At the r2SCAN with independent particles and HSE06's gap level, Cs1 F7 Sb2 in C2/c, #15 (gap: HSE06, wavelength: 589, thickness: 500) shows a spread in the absorption edge across light polarizations of 0.13 eV, an absorption coefficient at 589 nm of 0.00 per μm, a maximum theoretical power conversion efficiency (PCE) of a solar absorber layer 500 nm thick of 0.0 %, an ε∞ (IPA) of 2.62 and an Abbe number Vd of 41.4. According to r2SCAN with independent particles and HSE06's gap, O1 S2 Sb2 in P-1, #2 has a spread in the absorption edge across light polarizations of 0.46 eV, an ε∞ (IPA) of 8.96, a maximum theoretical power conversion efficiency (PCE) of a solar absorber layer 500 nm thick of 23.4 % and an absorption coefficient at 589 nm of 1.04 per μm. At the r2SCAN+U with independent particles and r2SCAN+U's gap level, Gd4Mo4O11 in Pbam shows a spread in the absorption edge across light polarizations of 0.00 eV, an ε∞ (IPA) of 6.49, an absorption coefficient at 589 nm of 7.10 per μm and a maximum theoretical power conversion efficiency (PCE) of a solar absorber layer 30 nm thick of 8.4 %. According to r2SCAN with independent particles and HSE06's gap, Ag2 Cd1 Si1 Te4 in I-4, #82 has a spread in the absorption edge across light polarizations of 0.05 eV, an ε∞ (IPA) of 8.43, a maximum theoretical power conversion efficiency (PCE) of a solar absorber layer 500 nm thick of 27.3 % and an absorption coefficient at 589 nm of 4.65 per μm. According to r2SCAN with independent particles and HSE06's gap, Cu2 Ge1 Hg1 S3 Se1 in Cm, #8 has a spread in the absorption edge across light polarizations of 0.05 eV, an ε∞ (IPA) of 9.29, a maximum theoretical power conversion efficiency (PCE) of a solar absorber layer 500 nm thick of 30.4 % and an absorption coefficient at 589 nm of 11.00 per μm. According to r2SCAN with independent particles and r2SCANh's gap, Ge1 O4 Ti1 in Cmmm, #65 (gap: own, wavelength: 589, thickness: 500) has a spread in the absorption edge across light polarizations of 0.57 eV, an absorption coefficient at 589 nm of 0.00 per μm, a maximum theoretical power conversion efficiency (PCE) of a solar absorber layer 500 nm thick of 2.2 % and an ε∞ (IPA) of 4.95. At the r2SCAN with independent particles and G0W0's gap level, 4H-ZnS (gap: G0W0, wavelength: 589, thickness: 500) shows a spread in the absorption edge across light polarizations of 0.04 eV, an absorption coefficient at 589 nm of 0.00 per μm, a maximum theoretical power conversion efficiency (PCE) of a solar absorber layer 500 nm thick of 0.4 %, an ε∞ (IPA) of 5.04 and an Abbe number Vd of 22.9. Experimentally, ZnS (cubic, F-43m) has an electronic permittivity of 5.1 (298 K). According to r2SCAN+rVV10 with independent particles and HSE06's gap, S1 Si1 Te1 in C2/m, #12 has a spread in the absorption edge across light polarizations of 0.19 eV, an ε∞ (IPA) of 5.89, a maximum theoretical power conversion efficiency (PCE) of a solar absorber layer 500 nm thick of 11.1 % and an absorption coefficient at 589 nm of 0.00 per μm. According to r2SCAN with independent particles and HSE06's gap, Na2 Se3 Zn2 in C2/c, #15 has a spread in the absorption edge across light polarizations of 0.27 eV and an ε∞ (IPA) of 5.12. At the r2SCAN+rVV10 with independent particles and HSE06's gap level, Al2 Ca5 Sb6 in Pbam, #55 shows a spread in the absorption edge across light polarizations of 0.42 eV, an ε∞ (IPA) of 11.64, a maximum theoretical power conversion efficiency (PCE) of a solar absorber layer 500 nm thick of 16.1 % and an absorption coefficient at 589 nm of 11.73 per μm. At the r2SCAN with independent particles and r2SCANh's gap level, HgZn2Se3 in Cc (gap: own, wavelength: 589, thickness: 500) shows a spread in the absorption edge across light polarizations of 0.03 eV, an absorption coefficient at 589 nm of 5.90 per μm, a maximum theoretical power conversion efficiency (PCE) of a solar absorber layer 500 nm thick of 31.3 % and an ε∞ (IPA) of 7.18. According to r2SCAN+D4 with independent particles and HSE06's gap, hexagonal Bi2Ge2Te5 (gap: HSE06, wavelength: 193, thickness: 500) has a spread in the absorption edge across light polarizations of 0.09 eV, an absorption coefficient at 193 nm of 69.43 per μm, a maximum theoretical power conversion efficiency (PCE) of a solar absorber layer 500 nm thick of 29.6 % and an ε∞ (IPA) of 31.92. At the r2SCAN with independent particles and HSE06's gap level, double perovskite Sr2DyTaO6 (gap: HSE06, wavelength: 470, thickness: 500) shows a spread in the absorption edge across light polarizations of 0.07 eV, an absorption coefficient at 470 nm of 0.00 per μm, a maximum theoretical power conversion efficiency (PCE) of a solar absorber layer 500 nm thick of 0.0 %, an ε∞ (IPA) of 3.83 and an Abbe number Vd of 39.3. According to r2SCAN with independent particles and HSE06's gap, Al1 O6 Ta2 in P4_2/mnm, #136 (gap: HSE06, wavelength: 589, thickness: 500) has a spread in the absorption edge across light polarizations of 0.07 eV, an absorption coefficient at 589 nm of 8.60 per μm, a maximum theoretical power conversion efficiency (PCE) of a solar absorber layer 500 nm thick of 27.7 % and an ε∞ (IPA) of 5.79. According to r2SCAN with independent particles and HSE06's gap, Cu1 Hg1 In1 Te3 in Cm, #8 has a spread in the absorption edge across light polarizations of 0.15 eV, an ε∞ (IPA) of 10.80, a maximum theoretical power conversion efficiency (PCE) of a solar absorber layer 500 nm thick of 21.6 % and an absorption coefficient at 589 nm of 15.83 per μm. According to r2SCAN+U with independent particles and r2SCAN+U's gap, O12 Sr3 V5 in Ia-3d, #230 (gap: own, wavelength: 700, thickness: 500) has a spread in the absorption edge across light polarizations of 0.09 eV, an absorption coefficient at 700 nm of 10.56 per μm, a maximum theoretical power conversion efficiency (PCE) of a solar absorber layer 500 nm thick of 10.4 % and an ε∞ (IPA) of 9.63. According to r2SCAN+rVV10 with independent particles and HSE06's gap, Cs2 Li1 Ta1 Te4 in Fddd, #70 has a spread in the absorption edge across light polarizations of 0.52 eV, an ε∞ (IPA) of 5.43, a maximum theoretical power conversion efficiency (PCE) of a solar absorber layer 500 nm thick of 17.4 % and an absorption coefficient at 589 nm of 0.28 per μm. At the r2SCAN with independent particles and HSEsol's gap level, Hg1 Mg1 Se2 in Pmn2_1, #31 (gap: own, wavelength: 589, thickness: 500) shows a spread in the absorption edge across light polarizations of 0.23 eV, an absorption coefficient at 589 nm of 7.08 per μm, a maximum theoretical power conversion efficiency (PCE) of a solar absorber layer 500 nm thick of 29.1 % and an ε∞ (IPA) of 6.54. According to r2SCAN+rVV10 with independent particles and r2SCAN+rVV10's gap, In1 Nb3 O9 in P2_1, #4 (gap: own, wavelength: 589, thickness: 500) has a spread in the absorption edge across light polarizations of 0.05 eV, an absorption coefficient at 589 nm of 0.00 per μm, a maximum theoretical power conversion efficiency (PCE) of a solar absorber layer 500 nm thick of 1.0 %, an ε∞ (IPA) of 5.74 and an Abbe number Vd of 13.9. According to r2SCAN with independent particles and r2SCANh's gap, Li2 O11 Ta4 in R-3c, #167 (gap: own, wavelength: 589, thickness: 500) has a spread in the absorption edge across light polarizations of 0.00 eV, an absorption coefficient at 589 nm of 0.00 per μm, a maximum theoretical power conversion efficiency (PCE) of a solar absorber layer 500 nm thick of 0.0 %, an ε∞ (IPA) of 4.39 and an Abbe number Vd of 27.2. According to r2SCAN with independent particles and HSE06's gap, Cs1 H3 Mn1 in P6_3/mmc, #194 has a spread in the absorption edge across light polarizations of 0.24 eV, an ε∞ (IPA) of 3.62, a maximum theoretical power conversion efficiency (PCE) of a solar absorber layer 30 nm thick of 2.3 % and an absorption coefficient at 589 nm of 0.00 per μm. At the r2SCAN with independent particles and HSE06's gap level, Cd1 K4 P2 in R-3m, #166 shows a spread in the absorption edge across light polarizations of 0.25 eV and an ε∞ (IPA) of 5.04. According to r2SCAN with independent particles and HSE06's gap, spinel Ag2WO4 (gap: HSE06, wavelength: 589, thickness: 500) has a spread in the absorption edge across light polarizations of 0.00 eV, an absorption coefficient at 589 nm of 0.00 per μm, a maximum theoretical power conversion efficiency (PCE) of a solar absorber layer 500 nm thick of 0.0 %, an ε∞ (IPA) of 4.13 and an Abbe number Vd of 30.5. According to r2SCAN with independent particles and HSE06's gap, CuAlTe2 in I-42d (gap: HSE06, wavelength: 1550, thickness: 500) has a spread in the absorption edge across light polarizations of 0.07 eV, an absorption coefficient at 1550 nm of 0.00 per μm, a maximum theoretical power conversion efficiency (PCE) of a solar absorber layer 500 nm thick of 15.7 % and an ε∞ (IPA) of 7.96.